Within hybrid DFT (HSE06), silver incorporated on the aluminum site (Ag_{Al}) in a-Al₂O₃ (remark: this method failed its lab check; a learned potential made the glass; the carrier often lies away from the defect) is found to have a standard deviation of the (+1/0) trap level above E_V among sites of 0.40 eV.
Within hybrid DFT (HSE06), O vacancy in amorphous SiO2 (remark: this method failed its lab check; a learned potential made the glass; HSE06 spreads holes too much in silica) is found to have a standard deviation of the (+2/+1) trap level above E_V among sites of 0.58 eV, a standard deviation of the (+1/0) trap level above E_V among sites of 0.52 eV, a standard deviation of the (-1/-2) trap level above E_V among sites of 0.61 eV, a standard deviation of the (+2/0) trap level above E_V among sites of 0.49 eV and a standard deviation of the (0/-2) trap level above E_V among sites of 0.28 eV.